Simulation summary

[GGA-PBEsol] Ta substituting for Sc at the Σ3 (112)[1-10] symmetric tilt grain boundary in L12 Al3Sc, 0.61 solute atoms per nm² (remark: not checked against measurements): most-stable-site segregation energy, bulk Al3Sc same-site reference, negative when bound = -0.66 eV